We ran r²SCAN on Ba4ZrTaRu2O12 (R-3m, no. 166) and found that its average volume per atom is 14.3 A^3/atom. We ran MACE-MPA-0 (machine-learned potential) on LaCoB2 (Cc, no. 9) and found that its average volume per atom is 14.6 A^3/atom.